DFT results

With r²SCAN, we obtain for the Mn3Fe2Ge3(0001) surface in P63/mcm (slab: large) an E_ads(H) from r2SCAN of -0.49 eV.
With r²SCAN, we obtain for the Ca4RuO6(11-20) surface in R-3c an E_ads(H) from r2SCAN of -0.47 eV, an adsorption energy of NH3 calculated with the r²SCAN functional of -0.90 eV and an atomic hydrogen adsorption energy minus NH3 adsorption energy from the r²SCAN meta-GGA of 0.42 eV.